First-principles data

the reaction MoCp(CO)2(NO)* → Mo(cyclo[CCHCHCHCH])(CO)2(NO)* + H* on Mo(110) precovered with 1.7 (Cp) per nm², 1.75 nm² cell by rev-vdW-DF2 (remark: this method missed its lab check on clean surfaces' barriers; the barrier may be too high, as the path starts above the reactants' lowest state) -> transition-state energy relative to the gas-phase reactant -3.97 eV
Y₂Ir₃Si₅ in Ibam, orthorhombic, r²SCAN geometry, c < a < b setting by PBEsol + Boltzmann transport with a constant relaxation time (remark: the same calculation in r2SCAN missed its lab check on Hall coefficients for a constant mean free path) -> weak-field ordinary Hall coefficient at 295 K with the magnetic field along the a axis 5.78 ×10⁻¹⁰ m³/C, low-field ordinary Hall constant at 295 K for a field applied along the b direction (positive if hole-like) -4.21 ×10⁻¹⁰ m³/C, low-field ordinary Hall coeff. (295 K, B ∥ c, n-type negative) 9.10 ×10⁻¹⁰ m³/C, ordinary Hall effect (OHE) coefficient averaged over orientations at 295 K (weak field, negative for electrons) 3.55 ×10⁻¹⁰ m³/C
CH₃C(ads) → CH₃(ads) + C(ads) on mixed-terminated (Co/Si) CoSi(100) by harmonic transition-state theory on rev-vdW-DF2 (remark: this method missed its lab check on barriers; the surface itself rearranges) -> lg(k_rev/s⁻¹) at 300 °C, site-normalised, unit coverages 3.0
amorphous sp²-bonded BN, reaction B-N + NH3 → B-NH2 + H-N of one molecule with one B-N bond, at one 1.46 Å bond picked as typical, with the attacked B bonded to 3 N, and the leaving N to 3 B at angles of 106° and 128° to the bond by rev-vdW-DF2 on r2SCAN+rVV10 geometries (remark: not checked against measurements; the glass is a bond-switching model; other bonds change too; the molecule is no longer intact at the start) -> energy of the pre-reaction complex relative to the gas-phase molecule and the bare glass 0.01 eV
atomic F adsorbed on TiN(111), with a full layer of O in the places of the next N, surface coverage 1.08 /nm² by RPA@PBEsol//r2SCAN+rVV10 (remark: not checked against measurements; an idealized termination; a bond of the surface opens) -> E_ad (negative values indicate attraction to the surface) -4.30 eV
CH₃C(C)C(CH)CH₂* + O* → CH₃C(C)C(C)CH₂* + OH* step on the (10-15) surface of Ru by harmonic transition-state theory on r2SCAN+rVV10//rev-vdW-DF2 (remark: the same calculation in rev-vdW-DF2 missed its lab check on barriers) -> log10 k_fwd (s⁻¹ per site, unit coverages) at 200 °C -2.8, log10 k_fwd (s⁻¹ per site, unit coverages) at 300 °C 0.0, log10 k_fwd (s⁻¹ per site, unit coverages) at 400 °C 1.9, lg(k_rev/s⁻¹) at 300 °C, site-normalised, unit coverages -3.5
free-standing fluorite (Fm-3m) CeO₂(100) slab with 6 cation layers, H₂O coverage of 3 per 29 Å² on each side by r2SCAN+rVV10 (remark: not checked against measurements; some molecules are loosely bound and turn easily; sensitive to the arrangement of H; the k-mesh can miss a band edge) -> ionization energy of the surface with the higher vacuum level 7.03 eV, ionisation potential referenced to the lower of the two faces' vacuum levels 6.75 eV, electron affinity (EA) at the higher-vacuum-level face 4.81 eV, electron affinity E_ea of the termination with the lower vacuum energy 4.53 eV, theoretical band-gap energy (counting any surface states) 2.22 eV
Si dangling bond with three Si back-bonds in the near-interface region of Si(001) covered by Al₂O₃, 0.5 Å into the Si from interface 2, the lower (001) face of Si against Al2O3, total charge +1, reaction: Si-H + H in a bond of the channel → bare Si + H2 by r2SCAN meta-GGA (remark: one path at one site in one model; only H's modes are counted; the same calculation in HSE06 missed its lab check) -> forward-barrier shift from zero-point motion with hydrogen -0.072 eV, ZPE correction to the forward barrier (D) -0.051 eV, ΔZPE‡_rev (H) -0.016 eV, ZPE(transition state) − ZPE(final state) for deuterium -0.012 eV, ZPE(final state) − ZPE(initial state), H isotope -0.056 eV, change in reaction energy due to zero-point energy, deuterated -0.040 eV
addition of one electron and one H⁺ to [VOF₂(HF)(H₂O)₂]⁺ to give [VF₃(H₂O)₃]⁺ in aqueous solution by ωB97M-V/SMD//B3LYP-D4 with no outer waters (remark: this method missed its lab check; the method's mean absolute error on like measurements is 0.49 V) -> E° vs SHE 1.62 V
β-gallium sesquioxide in C2/m, monoclinic, oxygen divacancy (VO–VO), 3-fold Ga-coordinated O site (mean distance 1.91 Å) and 4-fold Ga-coordinated O site (mean distance 2.01 Å), total magnetic moment 1 μB for q = +3 and 0 μB for q = +2, metastable configuration for q = +2 by HSE06 hybrid DFT (remark: one charge is never the lowest (negative U); the pair isn't bound at some charges; such values missed their lab check) -> structural relaxation energy of the q = +3 state from the atomic positions of the q = +2 state 1.33 eV, S (q = +3, from the q = +2 geometry) 43, effective mode energy in charge state +3, one-dimensional +3/+2 configuration coordinate 26 meV, structural relaxation energy of the q = +2 state from the atomic positions of the q = +3 state 1.40 eV, S (q = +2, from the q = +3 geometry) 56, effective mode energy in charge state +2, one-dimensional +3/+2 configuration coordinate 21 meV
HfZrO4 in P-1, Ga on Zr's site, an ordered alloy by HSE06 hybrid DFT (remark: a charge may not be stable; the carriers may be the host's own; the host's gap may be too narrow; not checked against measurements) -> transition level ε(-1/-3) measured from the VBM 5.41 eV, transition level ε(-1/-3) measured down from the CBM 0.04 eV
one V atom on free-standing graphene with a six-atom hole (one ring) whose 6 rim atoms each carry one H by r2SCAN+rVV10 (remark: this method missed its lab check) -> depth of the deepest binding site below the free-atom energy (positive if bound) 1.50 eV, saddle-point energy for permeation relative to the free atom -0.29 eV, most favourable site energy per V atom relative to bulk V 3.41 eV, saddle-point energy for V permeation through the sheet, relative to bulk V 4.62 eV, energy of the most strongly bound site measured from the adatom state on the pristine sheet -0.42 eV, transition-state energy for passing through the sheet, relative to an adatom on the pristine sheet 0.79 eV
H diffusion into the Ni/Si-terminated NiSi(111) surface, axes b < a < c, 1.3 H atoms/nm², from its most stable site up to 2.15 Å deep to that 2.15 to 4.3 Å deep, no tunneling by RPBE + harmonic transition-state theory on rescaled rev-vdW-DF2 geometries and vibrations (remark: not checked against measurements) -> rate constant at 200 °C expressed as log₁₀(k/s⁻¹) 8.9, rate constant at 300 °C expressed as log₁₀(k/s⁻¹) 9.7, rate constant at 400 °C expressed as log₁₀(k/s⁻¹) 10.2
alpha-Al2O3 in R-3c, Fe on Al's site, net spin 5 μB at charge 0 and 4 μB at charge -1 by r2SCAN meta-GGA (remark: such values missed their lab check) -> structural relaxation energy of the q = 0 state from the atomic positions of the q = -1 state 1.07 eV, S (q = 0, from the q = -1 geometry) 13, effective mode energy in charge state 0, one-dimensional 0/-1 configuration coordinate 75 meV, structural relaxation energy of the q = -1 state from the atomic positions of the q = 0 state 1.07 eV, S (q = -1, from the q = 0 geometry) 13, effective mode energy in charge state -1, one-dimensional 0/-1 configuration coordinate 74 meV
the reaction SiH3CH2CHCH2* → SiH2CH2CHCH2* + H* on Si-terminated NiSi2(111) by optB88-vdW//rev-vdW-DF2 (remark: the same calculation in rev-vdW-DF2 missed its lab check) -> forward barrier E_a,fwd, referenced to the adsorbed reactant 0.81 eV, transition-state energy relative to the gas-phase reactant -0.30 eV
dehydrated a-SiO₂ (1.4 free OH nm⁻², strained and exposed Si), reaction O-H* + Ge2H6 → O-GeH3* + GeH4, lateral cell area 1.45 nm², under 10 Pa of gas by transition-state theory on r2SCAN+rVV10 (remark: this method missed its lab check on sticking probabilities; one patch of a glass that a learned potential made; the slab has a lower form; with estimated vibrations) -> log10(ν / s⁻¹) of the reaction out of the adsorbed state at 250 °C 11.2, log10 k_fwd (k_fwd in s⁻¹, adsorbed reactant) at 250 °C -9.6
Al₂Lu in Fd-3m, cubic, lutetium monovacancy (VLu) by PBEsol + dilute-defect thermodynamics (remark: the same calculation in r2SCAN missed its lab check on diffusion in compounds) -> apparent activation energy of defect formation at 300 °C in the perfectly stoichiometric compound 2.01 eV, effective defect formation energy E_f,eff from the local Arrhenius slope of concentration at 300 °C, off-stoichiometric with 0.2 at.% excess Al 1.01 eV, effective defect formation energy E_f,eff from the local Arrhenius slope of concentration at 300 °C, off-stoichiometric with 0.2 at.% excess Lu 3.00 eV
Cp adsorbed on Rh(111) precovered with 4.0 CO per nm², cell cross-section 1.01 nm^2 by rev-vdW-DF2 (remark: this method missed its lab check on clean surfaces) -> formation energy relative to CH₄(g) and H₂(g) 3.32 eV, weakening of adsorption relative to the clean surface (positive if weaker) -0.28 eV
reaction IrI(CO)₂(g) + e⁻ → IrI(CO)(g) + CO⁺(g) + 2e⁻ by ωB97M-V//ωB97X-D3(BJ) (remark: not checked against measurements; includes a large, rough spin-orbit shift; a ground state's spin is unsure) -> thermochemical threshold E_th(0 K) 16.41 eV
the reaction Si3H8* → SiH3SiH2* + SiH3* on Si-terminated ZrSi2(021) (axes c < a < b) by harmonic transition-state theory on optB88-vdW//rev-vdW-DF2 (remark: the same calculation in rev-vdW-DF2 missed its lab check on barriers; the saddle is mainly another motion than the bond's breaking) -> lg(k_rev/s⁻¹) at 300 °C, site-normalised, unit coverages -2.5, log10 of the reaction probability per gas-surface collision at 300 °C -0.5
surface decomposition of CH₃OH* to CH₃O* + H* on the Si termination of TaSi₂(10-12) by optB88-vdW//rev-vdW-DF2 (remark: not checked against measurements) -> reaction energy E_rxn, non-interacting separate adsorbates -1.15 eV
GaN (wurtzite), Ca content 8.33% and Si content 8.33% of cation sites, zero stress, one Ga₄₀Ca₄Si₄N₄₈ SQS supercell, coherent switching path through the planar layered-hexagonal structure by r2SCAN+rVV10 (remark: not checked against measurements) -> switching barrier E_b 429.0 meV per formula unit, energy offset of the reversed-polarization state from the starting state, without dopant migration 0.4 meV per formula unit, P_s along c (ΔP/2) 132.5 μC/cm2
unmodified gold (111), ordered monolayer of the thiol C10H5F17S (R-SH → RS* + ½ H2, R = 1H,1H,2H,2H-perfluorodecyl), molecular coverage 3.43 nm⁻², 1 per periodic cell by rev-vdW-DF2 (remark: not checked against measurements; without the herringbone reconstruction) -> work function of the bare surface 5.47 eV
beta-trisilicon tetranitride in P6₃/m, hexagonal, magnesium at the silicon position (MgSi), charge -1, spin 1/2, about Cs symmetry, nucleus: Si with 4 N at 1.73 Å, 4.17 Å from the atom with the most spin, mean of 2 alike by DD-PBE0 on HSE06 geometries (remark: the isotropic part lacks core polarization) -> isotropic hyperfine constant a(²⁹Si) 0.91 MHz, axial spin-dipolar term b of the ²⁹Si A-tensor (A∥ = a_iso + 2b) -0.23 MHz